DFT results

r²SCAN run on La2SnSi (P21/m) finished: electronic DOS at the Fermi energy = 0.57 per eV per atom
r²SCAN run on Ce2NiGa10 (I4/mmm) finished: electronic DOS at the Fermi energy = 0.23 per eV per atom
r²SCAN run on Hf2Co3Pt3 (Pmmm) finished: electronic DOS at the Fermi energy = 0.29 per eV per atom
r2SCAN+rVV10 run on Sr4P (Pm-3m) finished: electronic DOS at the Fermi energy = 0.61 per eV per atom
r²SCAN run on Sr2NiIrZn6 (R-3m) finished: electronic DOS at the Fermi energy = 0.40 per eV per atom
r²SCAN run on La3MgGa2 (P4/mmm) finished: electronic DOS at the Fermi energy = 0.63 per eV per atom
r²SCAN run on La5NiZn2 (Pbam) finished: electronic DOS at the Fermi energy = 0.78 per eV per atom
r²SCAN run on La3Sc (I4/mmm) finished: electronic DOS at the Fermi energy = 1.30 per eV per atom